Computed values

1. amorphous HfO2 with 6.7 OH per nm², Hf atom (in C4H13HfN2O; bonded to 2 N and O, and to 2 O of the surface) of the adsorbed product of the step O-Hf(NMe2)3* + H2O → O-Hf(NMe2)2(OH)* + HNMe2 (earlier: Hf(NMe2)4 binds at O-H and loses NMe2 as HNMe2), coverage 0.84 per nm²: HSE06 ΔSCF on r2SCAN+rVV10 geometries (remark: its lab check passed, but had no case like this; one small patch, and a learned potential made the glass; the product may have lower forms; less sure for a transition metal in a compound) core-level Hf 4f7/2 binding-energy shift (relative to the substrate's own line) -0.20 eV